Crystal & Case & Method & Remark & Result \\
\hline
reconstructed m-HfO2(001) (initially bare) with 0.9 per nm² of O→2 Br substitutions & recoil ejection of HfBr from the surface, whole HfBr group kicked away from the surface along its normal, ligands shared with neighbours included, 5 Hf-O and 2 Br-Hf surface bonds, Hf 1.92 Å below the topmost atom, 1.06 nm² slab cell at 0 K & r2SCAN & not checked against measurements & frozen-fragment dissociation energy for loss of neutral HfBr 21.55 eV \\
Mo(110), with half a layer of O in threefold hollows (2×1), then modified (added Cl: 7.2 per nm²) & recoil ejection of Cl from the surface, momentum imparted along the outward normal to the topmost atom, Cl, held to the surface by 3 Cl-Mo bonds, 1.12 nm² surface cell at 0 K & PBEsol on r²SCAN geometries & the same calculation in r2SCAN missed its lab check on differences between elements' cohesive energies & neutral Cl removal energy at frozen geometry 3.39 eV \\
H/Si(110) (initially one H atop each surface Si) with 1.6 × 10¹⁴ cm⁻² of added HCl & recoil ejection of Cl from the surface, outermost Cl atom with 1 Cl-Si bond to the surface, recoil along the outward surface normal, 1.25 nm² cell, 0 K & HSE06 on r²SCAN geometries & the same calculation in r2SCAN missed its lab check on differences between elements' cohesive energies & neutral Cl removal energy at frozen geometry 4.47 eV \\
clean Al(110) + 1.1 Cl/nm² & recoil ejection of AlCl from the surface, kick along the outward normal to the group fragment of 1 Al and 1 Cl as a whole, which has 7 Al-Al bonds to the surface and whose Al lies 2.15 Å below the highest atom, 0.90 nm² cell at 0 K & RPBE on r²SCAN geometries & the same calculation in r2SCAN missed its lab check on differences between elements' cohesive energies & frozen-atom removal energy (to take neutral fragment of 1 Al and 1 Cl far away with every atom frozen) 1.80 eV \\